When an In atom (bonded to 5 O; 3.67 Å from the defect) at interstitial H (charge -1; as a hydroxyl; nearest metals Zn at 2.5 Å, In at 2.9 Å, Ga at 3.3 Å, Ga at 3.4 Å and Zn at 3.6 Å) in a-InGaZnO4 (low density, 4.75 g/cc) is calculated with DFT-r2SCAN (remark: such values missed their lab check, which had only other elements; a learned potential made the glass; it may ionize in a larger cell; metals trap two of the electrons, and in HSE06 such forms are almost never as stable as charge +1), the C_Q (e²qQ/h) of ¹¹⁵In is 310 MHz and the electric-field-gradient (EFG) asymmetry η is 0.66.